DFT results

[PBEsol] LaNiSi₂ (R3̄m), (112̄0) slab, 5.9 Å thick layer (remark: doubtful): density of states within about 0.2 eV of the Fermi energy = 0.512 states/eV per atom
[r2SCAN] U2N3 (P-3m1), (0001) surface, 5.7 Å film: density of states within about 0.2 eV of the Fermi energy = 0.980 states/eV per atom, spin polarization near the Fermi level = 100 %, maximum site-projected spin moment = 1.276 μ_B
[HSEsol] IrCo2NiGa4 (R-3m), (10-10) surface, 3.6 Å film: density of states within about 0.2 eV of the Fermi energy = 0.355 states/eV per atom, spin polarization near the Fermi level = 8.99 %, maximum site-projected spin moment = 2.025 μ_B
[r2SCAN] MoPt₃Ni₃ (P6₃/m), (0001) slab, 6.4 Å thick layer: density of states within about 0.2 eV of the Fermi energy = 0.929 states/eV per atom